[transition-state theory on rev-vdW-DF2//r2SCAN+rVV10] bare molybdenum(110), reaction Ru(EtCp)(NC4H4) → C11H12NRu* + H* (by C-H scission; Ru(EtCp)(NC4H4) = (ethylcyclopentadienyl)(pyrrolyl)ruthenium), 1.12 nm² cell, gas at 10 Pa (remark: this method missed its lab check on sticking probabilities; the adsorbed molecule has a nearly broken bond; with estimated vibrations): Ea(from adsorbed state, 250 °C) in the Arrhenius rate law = 0.47 eV, common logarithm of the forward reaction rate coefficient (per second, from the adsorbed state) at 250 °C = 7.9
[transition-state theory on rev-vdW-DF2//r2SCAN+rVV10] OH-terminated amorphous Al2O3 (7.2 OH nm⁻²), reaction O-H* + MoCp2H2 → O-MoH2(C5H5)* + CpH (MoCp2H2 = bis(cyclopentadienyl)dihydridomolybdenum) at a full inhibitor layer of bis(dimethylamino)dimethylsilane (bound by SiMe2(NMe2)2 + H* → SiC4H12N* + C2H7N; 1.8 per nm²), less one molecule per cell,, 1.11 nm² cell, gas at 10 Pa (remark: not checked against measurements; one patch of a glass that a learned potential made; the slab has a lower form; with estimated vibrations): Ea(from adsorbed state, 250 °C) in the Arrhenius rate law = 1.79 eV, common logarithm of the forward reaction rate coefficient (per second, from the adsorbed state) at 250 °C = -5.7, decadic logarithm of the reverse reaction rate constant, k in s⁻¹, at 250 °C = 8.3, log10 γ (γ = reaction probability per collision) at 250 °C = -14.0
[transition-state theory on optB88-vdW//r2SCAN+rVV10] a-Si3N4 slab terminated by NH2 (4.3 nm⁻²) and NH (4.3 nm⁻²), reaction N-H* + Ru(EtCp)(dmpd) → N-Ru(EtCp)* + Hdmpd (Ru(EtCp)(dmpd) = (2,4-dimethylpentadienyl)(ethylcyclopentadienyl)ruthenium) at a full inhibitor layer of acetic acid (bound by AcOH + NH2* → C2H3O2* + NH3; 4.3 per nm²), 1.16 nm² cell, gas at 10 Pa (remark: not checked against measurements; from a constrained structure, not a true saddle; its edge-sharing tetrahedra may be unusually reactive; one patch of a glass that a learned potential made; the slab has a lower form; with estimated vibrations): Ea(from adsorbed state, 250 °C) in the Arrhenius rate law = 2.92 eV, common logarithm of the forward reaction rate coefficient (per second, from the adsorbed state) at 250 °C = -13.8, decadic logarithm of the reverse reaction rate constant, k in s⁻¹, at 250 °C = -0.9, log10 γ (γ = reaction probability per collision) at 250 °C = -22.2
[transition-state theory on r2SCAN+rVV10] bare Ru(0001), reaction Hf(NMe2)4 → C8H23HfN4* + H* (by C-H scission; Hf(NMe2)4 = tetrakis(dimethylamido)hafnium) at a full inhibitor layer of benzenethiol (bound by PhSH → C6H5* + S* + ½ H2; 1.9 per nm²), 1.57 nm² cell, gas at 10 Pa (remark: not checked against measurements; the inhibitors move aside, over an unknown barrier; with estimated vibrations): Ea(from adsorbed state, 250 °C) in the Arrhenius rate law = 1.08 eV, log10 of the attempt frequency for reaction from the adsorbed state in s⁻¹ at 250 °C = 8.6, common logarithm of the forward reaction rate coefficient (per second, from the adsorbed state) at 250 °C = -1.8, decadic logarithm of the reverse reaction rate constant, k in s⁻¹, at 250 °C = 5.1, log10 γ (γ = reaction probability per collision) at 250 °C = -13.0
[transition-state theory on optB88-vdW//r2SCAN+rVV10] OH-terminated amorphous HfO2 (6.7 OH nm⁻²), reaction O-H* + Hf(OtBu)4 → O-Hf(OtBu)3* + tBuOH (Hf(OtBu)4 = tetrakis(tert-butoxo)hafnium) at a full inhibitor layer of acetic acid (bound by AcOH + OH* → C2H3O2* + H2O; 6.7 per nm²), less one molecule per cell,, 1.19 nm² cell, gas at 10 Pa (remark: not checked against measurements; a higher saddle may lie on the way; a surface atom is drawn up, over an unknown barrier; an unconfirmed saddle; crowded by its periodic images; one patch of a glass that a learned potential made; with estimated vibrations): Ea(from adsorbed state, 250 °C) in the Arrhenius rate law = 1.25 eV, common logarithm of the forward reaction rate coefficient (per second, from the adsorbed state) at 250 °C = 1.0
[transition-state theory on HSE06-D3(BJ)//r2SCAN+rVV10] OH-terminated amorphous SiO2 (4.1 OH nm⁻²), reaction [C4H12NSi]* + Ru(chd)(CO)3 → [C4H12NSi]Ru(chd)(CO)2* + CO (Ru(chd)(CO)3 = tricarbonyl(1,3-cyclohexadiene)ruthenium) at a full inhibitor layer of bis(dimethylamino)dimethylsilane (bound by SiMe2(NMe2)2 + H* → SiC4H12N* + C2H7N; 2.1 per nm²), 1.45 nm² cell, gas at 10 Pa (remark: not checked against measurements; an unconfirmed saddle; one patch of a glass that a learned potential made; the slab has a lower form; with estimated vibrations): Ea(from adsorbed state, 250 °C) in the Arrhenius rate law = 2.06 eV, common logarithm of the forward reaction rate coefficient (per second, from the adsorbed state) at 250 °C = -5.9, decadic logarithm of the reverse reaction rate constant, k in s⁻¹, at 250 °C = 7.2, log10 γ (γ = reaction probability per collision) at 250 °C = -17.5
[transition-state theory on optB88-vdW//r2SCAN+rVV10] TiN(111), with a full layer of O in the places of the next N, and H on one O in three, reaction OH* + BuPO3H2 → O2P(OH)Bu* + H2O (BuPO3H2 = butylphosphonic acid), 0.93 nm² cell, gas at 10 Pa (remark: r2SCAN+rVV10 missed its lab check on sticking probabilities; from a constrained structure, not a true saddle; with estimated vibrations): Ea(from adsorbed state, 250 °C) in the Arrhenius rate law = 2.43 eV, common logarithm of the forward reaction rate coefficient (per second, from the adsorbed state) at 250 °C = -12.2, log10 γ (γ = reaction probability per collision) at 250 °C = -16.5
[transition-state theory on r2SCAN+rVV10] OH-terminated amorphous Ta2O5 (4.7 OH nm⁻²), reaction O-H* + Mo(NMe2)4 → O-Mo(NMe2)3* + HNMe2 (with further changes of bonds; Mo(NMe2)4 = tetrakis(dimethylamido)molybdenum), 1.27 nm² cell, gas at 10 Pa (remark: this method missed its lab check on sticking probabilities; a spin crossing wasn't calculated; one patch of a glass that a learned potential made; the path was followed in a higher electronic state; the slab has a lower form; with estimated vibrations): Ea(from adsorbed state, 250 °C) in the Arrhenius rate law = 1.00 eV, log10 of the attempt frequency for reaction from the adsorbed state in s⁻¹ at 250 °C = 19.1, common logarithm of the forward reaction rate coefficient (per second, from the adsorbed state) at 250 °C = 9.5, log10 γ (γ = reaction probability per collision) at 250 °C = -0.1
[transition-state theory on optB88-vdW//r2SCAN+rVV10] bare copper(111), reaction Hf(NMe2)4 → C8H23HfN4* + H* (by C-H scission; Hf(NMe2)4 = tetrakis(dimethylamido)hafnium) at a full inhibitor layer of iodoethane (bound by EtI → C2H5* + I*; 2.7 per nm²), less one molecule per cell,, 1.48 nm² cell, gas at 10 Pa (remark: not checked against measurements; an unconfirmed saddle; with estimated vibrations): Ea(from adsorbed state, 250 °C) in the Arrhenius rate law = 0.76 eV, common logarithm of the forward reaction rate coefficient (per second, from the adsorbed state) at 250 °C = 2.6, decadic logarithm of the reverse reaction rate constant, k in s⁻¹, at 250 °C = 11.9, log10 γ (γ = reaction probability per collision) at 250 °C = -5.9
[transition-state theory on optB88-vdW//r2SCAN+rVV10] bare W(110), reaction Ru(acac)2(CO)2 → C12H13O6Ru* + H* (by C-H scission; Ru(acac)2(CO)2 = bis(acetylacetonato)dicarbonylruthenium), 1.48 nm² cell, gas at 10 Pa (remark: r2SCAN+rVV10 missed its lab check on sticking probabilities; a lower path may exist; crowded by its periodic images; the adsorbed molecule has a nearly broken bond): Ea(from adsorbed state, 250 °C) in the Arrhenius rate law = 1.36 eV, common logarithm of the forward reaction rate coefficient (per second, from the adsorbed state) at 250 °C = 0.4
[transition-state theory on ωB97M-V//r2SCAN+rVV10] a-WO3 with 4.1 OH/nm² (W native oxide model), reaction O-H* + HfCl4 → O-HfCl3* + HCl at a full inhibitor layer of acetic acid (bound by AcOH + OH* → C2H3O2* + H2O; 3.4 per nm²), 1.46 nm² cell, gas at 10 Pa (remark: not checked against measurements; from a constrained structure, not a true saddle; one patch of a glass that a learned potential made; with estimated vibrations): Ea(from adsorbed state, 250 °C) in the Arrhenius rate law = 1.70 eV, common logarithm of the forward reaction rate coefficient (per second, from the adsorbed state) at 250 °C = -2.8, decadic logarithm of the reverse reaction rate constant, k in s⁻¹, at 250 °C = 1.9, log10 γ (γ = reaction probability per collision) at 250 °C = -6.5
[transition-state theory on rev-vdW-DF2//r2SCAN+rVV10] model native oxide of Cu: Cu2O(100), bridging OH coverage 5.6 per nm², reaction Ru(tmm)(CO)3 → Ru(tmm)(CO)2* + CO (Ru(tmm)(CO)3 = tricarbonyl(trimethylenemethane)ruthenium) at a full inhibitor layer of aniline (bound by aniline + OH* → C6H6N* + H2O; 4.2 per nm²), less one molecule per cell,, 1.43 nm² cell, gas at 10 Pa (remark: not checked against measurements; from a constrained structure, not a true saddle; with estimated vibrations): Ea(from adsorbed state, 250 °C) in the Arrhenius rate law = 1.88 eV, common logarithm of the forward reaction rate coefficient (per second, from the adsorbed state) at 250 °C = -5.8, decadic logarithm of the reverse reaction rate constant, k in s⁻¹, at 250 °C = 12.0, log10 γ (γ = reaction probability per collision) at 250 °C = -19.7